{"formula": "polar Pca2_1 HfO2(001) slab between the N faces of two TaN(111) electrodes shorted together", "case": "thickness: 8 cation planes, electrodes: TaN (B1) strained to the film, model: abrupt single-domain, P reference: cubic fluorite", "xc": "LDA on r2SCAN+rVV10 geometries", "remark": "not checked against measurements; an electrode reconstructed", "out-of-plane electric field Ez inside the film (negative if antiparallel to P) [MV/cm]": 8.0}
{"formula": "short-circuited Pt(001)/PbTiO3(001)/Pt(001) capacitor with a tetragonal P4mm film", "case": "17 cation planes thick, ending in PbO, fcc Pt strained to fit the film, single domain, with Ba in place of all the outermost cations at its top interface, polarized toward the top interface", "xc": "LDA on r2SCAN+rVV10 geometries", "remark": "not checked against measurements; carriers spilled into the film in r2SCAN+rVV10, so barriers and fields reflect a pinned band edge, not the interface", "out-of-plane electric field Ez inside the film (negative if antiparallel to P) [MV/cm]": -3.5}
{"formula": "Mo(110)/w-Al0.67Sc0.33N(0001)/Mo(110) capacitor in short circuit", "case": "6 cation layers, cation-ordered alloy with the minority species in zigzag chains, body-centered cubic Mo strained into lattice match with the film, sharp-interface monodomain model", "xc": "PBEsol on r2SCAN+rVV10 geometries", "remark": "not checked against measurements; the film is so thin that its interfaces distort its middle", "out-of-plane electric field Ez inside the film (negative if antiparallel to P) [MV/cm]": 3.8}
{"formula": "short-circuited Pt(001)/BaTiO3(001)/Pt(001) capacitor with a tetragonal P4mm film", "case": "25 cation planes thick, ending in TiO2, fcc Pt strained to fit the film, abrupt single-domain model", "xc": "TASK on r2SCAN+rVV10 geometries", "remark": "not checked against measurements; carriers spilled into the film in r2SCAN+rVV10, so barriers and fields reflect a pinned band edge, not the interface", "out-of-plane electric field Ez inside the film (negative if antiparallel to P) [MV/cm]": -1.5}
{"formula": "P4mm PbZr0.5Ti0.5O3(001) ferroelectric capacitor with IrO2-terminated SrIrO3(001) top and bottom electrodes in short circuit", "case": "17 cation planes thick, ending in PbO, ordered alloy, cubic perovskite SrIrO3 strained to fit the film, abrupt single-domain model", "xc": "RPBE on r2SCAN+rVV10 geometries", "remark": "not checked against measurements; sensitive to spin", "out-of-plane electric field Ez inside the film (negative if antiparallel to P) [MV/cm]": -3.4}
{"formula": "a shorted capacitor of wurtzite AlN (0001) between VN(110) electrodes", "case": "8 cation planes thick, rock-salt VN strained to fit the film, abrupt single-domain model", "xc": "r2SCAN+rVV10", "remark": "not checked against measurements; the electrode is strained by up to 7.3%; an electrode reconstructed", "out-of-plane electric field Ez inside the film (negative if antiparallel to P) [MV/cm]": -3.0}
{"formula": "a shorted capacitor of wurtzite Al0.67Sc0.33N (0001) between Al(001) electrodes", "case": "8 cation planes thick, ordered alloy with zigzag chains of the rarer cation, fcc Al strained to fit the film, abrupt single-domain model", "xc": "TASK on r2SCAN+rVV10 geometries", "remark": "not checked against measurements; an electrode reconstructed", "out-of-plane electric field Ez inside the film (negative if antiparallel to P) [MV/cm]": 4.6}
{"formula": "(0001)-oriented wurtzite Al0.67Sc0.33N between short-circuited carbon-terminated TiC(111) electrodes", "case": "rock-salt TiC contacts strained to fit a film 8 cation layers thick, ordered alloy with the less common cation in zigzag chains, single polarization domain", "xc": "PBEsol in Quantum ESPRESSO on r2SCAN+rVV10 geometries", "remark": "not checked against measurements; the electrode is strained by up to 7.1%; an electrode reconstructed; an interface reacted; a band edge is near the Fermi level in r2SCAN+rVV10, so carriers may spill into the film", "out-of-plane electric field Ez inside the film (negative if antiparallel to P) [MV/cm]": -7.8}